| compound | symmetry | system | functional | remark | result |
|---|---|---|---|---|---|
| free pair of neutral antimony and platinum atoms | - | lowest state found, referenced to the free atoms | scalar-relativistic PBE0 | not checked against measurements; lacks spin-orbit coupling, which matters here | interaction energy (1.2 Å apart) 132.9 eV; interaction energy (1.3 Å apart) 84.80 eV; interaction energy (1.4 Å apart) 53.66 eV; interaction energy (1.5 Å apart) 32.81 eV; interaction energy (1.6 Å apart) 19.27 eV; interaction energy (1.8 Å apart) 4.860 eV |
| 2×1-reconstructed clean Si(001) | - | reaction SiH3CH3(g) → SiH2CH3* + H* (dissociative adsorption; SiH2CH3 goes to the Ge atom and H to the Si atom) at neighbouring atoms of two dimers in one row (bare Si and bare Ge), A = 2.36 nm² per surface cell | rev-vdW-DF2//r2SCAN+rVV10 | not checked against measurements; a state with two lone dangling bonds may have a lower, spin-polarized form | reaction energy (from the separated reactants to the product) -1.47 eV |
| ZrSi2 | Cmcm | randomly placed Si atoms on Zr sites, 2.9 per 100 lattice sites, or 9% of the Zr sites, atoms at rest, averaged over directions | PBEsol + Kubo-Greenwood | not checked against measurements; many defects may have changed form on relaxing | residual resistivity 99.9 μΩ cm; residual resistivity per defect concentration 34 μΩ cm per % of sites |
| otherwise H-covered 4H-SiC(0001) with bilayer steps | - | reaction CH3Cl(g) → CH3* + Cl* (dissociative adsorption; CH3 goes to the C atom and Cl to the Si atom) at an atom of a step's edge and a top atom bonded to it (bare C and bare Si), 2.62 nm² cell | RPBE//r2SCAN+rVV10 | r2SCAN+rVV10 missed its lab check on barriers | activation barrier (from the adsorbed state) 0.74 eV; transition-state energy (relative to the separated reactants) 0.57 eV; reverse barrier 3.25 eV |
| aqueous conversion of [TaO(C3H7NO2)(OH)3(H2O)] (distorted octahedral, singlet, ligand bound by 1 carboxyl O, protonated at amine N) to [TaO(C3H6NO2)(OH)2] (square pyramidal, singlet, ligand bound by 1 amine N and 1 carboxyl O) | - | balanced by liquid water; ligand, in any protonation state: L-alaninate | r2SCAN-D4/SMD//B3LYP-D4 with no outer waters | not checked against measurements | standard Gibbs energy change at 25 °C 11.5 kJ/mol |
| the reaction CH2OH* → HCHO* + H* on Mo/N-terminated β-Mo2N(001) | - | - | r2SCAN+rVV10//rev-vdW-DF2 | not checked against measurements; the program warned about an electronic state | reaction energy (each species adsorbed separately) -0.89 eV |
| A-La$_2$O$_3$ | - | Si incorporated on the La sublattice, growth conditions chosen to minimise the dopant's formation energy, chemical potentials of -0.27 eV (Si) and -1.56 eV (La) referenced to the elements | r2SCAN with HSE06 band edges | not checked against measurements | formation energy with Fermi level at valence band top (charge +1) -2.12 eV; formation energy with Fermi level at valence band top (charge -1) 7.13 eV; formation energy with Fermi level in mid gap 0.53 eV |
| clean W(100) surface | - | one impact of a neutral 25 eV He atom, incident along the normal, on a line that passes 0.35 Å from W 1.5 Å below the top and 1.87 Å from W 3.1 Å below the top, slab at 0 K | r2SCAN molecular dynamics | not checked against measurements; one trajectory, not a mean | kinetic energy of the reflected He 22.43 eV; share of its energy that the reflected He keeps 89.7 %; exit angle of the reflected He (from the normal) 36 degrees; scattering angle of the reflected He (from its incident direction) 144 degrees |